| compound | space group | case | method | remark | result | experiment |
|---|---|---|---|---|---|---|
| Sr4N2BrI | R-3m | N-site C, 1 in 8 | HSE06 | doubtful | calculated widest gap near the Fermi level 1.417 eV | - |
| SrCu2Se2 | P-3m1 | (11-20) surface, 10.3 Å film | PET-OMat-S+D3(BJ) (machine-learned potential) | - | surface energy 0.71 J/m2 | - |
| Y5SiTe5 | C2/m | - | r²SCAN | - | volume 31.1 Å³/atom | - |
| Li6S2Se | I4/mmm | (101) surface, 7.9 Å film | PBEsol | - | electron affinity 1.67 eV | - |
| FeAl | Imma | neutral antisite Fe on the Al sublattice, 36-atom cell | PBEsol | - | mean outward shift of the defect site's first shell of neighbours -0.027 Å; largest shift of a host atom 0.091 Å | - |
| Ba2Pt8As | Cm | Ba-site Sr, 1 in 6 | PBEsol | - | substitution energy -0.14 eV | - |
| RbNbAsO5Cl | P4/nmm | neutral O vacancy (1-fold site), 36-atom cell | DD-r2SCANH | - | calculated gap between filled and empty levels 3.709 eV; net spin moment of the cell 2 μB; largest spin moment on one atom 1.170 μB | - |
| Ga2NP | - | film with its surfaces parallel to the (110) planes, about 9 Å thick (on the ordered crystal's own axes), with Sb for the outermost P | HSE06 | - | ionization energy 5.70 eV | - |
| Pb2SnS3 | Immm | (100) surface, 4.1 Å film | r²SCAN | - | electron affinity 3.11 eV | - |
| Pt9Sn2Sb | P4/mmm | neutral Sn interstitial, 24-atom cell | PBEsol | - | density of states within about 0.4 eV of the Fermi level 0.582 states/eV per atom | - |
| 2H-SnS2 | P-3m1 | sheet, 1 layer | r2SCAN+D3(BJ) | - | electron affinity 5.12 eV | SnS2 (P-3m1): electron affinity = 4.16 eV (single crystal, 300 K, slight surface contamination, possible band bending, XPS and IPES) |
| Nb2Mo | I4/mmm | (001) surface, 14.6 Å film | WC | - | work function 3.82 eV | - |
| Ti3TaW4 | Cmm2 | - | r²SCAN | - | energy of formation 0.01 eV/atom | - |
| Pd2Hf3Si4 | C2/m | - | LDA | - | density of states within about 0.4 eV of the Fermi level 0.377 states/eV per atom | - |
| Cs2PoI6 | Fm-3m | (111) surface, 13.5 Å film | HSE06 | - | calculated band gap 2.63 eV | - |
| K3Ag2AuAs2 | C2/m | - | HSE06 | - | bulk modulus 24 GPa | - |